First-principles data

Compound & Space group & System & Theory & Result \\
\hline
FeB-type TiSi & Pnma & - & r2SCAN & B_0 155 GPa \\
tetragonal BiMgK & P4/nmm & - & r2SCAN & net spin moment 0.00 μB/atom \\
N-melilite (Y2Si3O3N4) & - & (001) surface plane & r2SCAN & E_surf 1.88 J m-2 \\
tetragonal Ga4GeAs2Se & I-42m & - & HSE06 & theoretical E_g^dir 1.35 eV \\
tetragonal Mg2CaH6 & P4/mmm & - & r²SCAN+rVV10 & ΔE_f -0.40 eV per atom \\
Bi5Zr2O12 & C2/m & - & r²SCAN, with independent particles & film extinction coefficient at 365 nm 0.31; refractive index n of the film at 365 nm 2.65 \\
monoclinic Zr2O9As2 & C2/m & - & r2SCAN & B_0 76 GPa \\
orthorhombic Cu2Pt5Ge & Pbam & - & r2SCAN & shear modulus 53 GPa; modulus of elasticity 147 GPa \\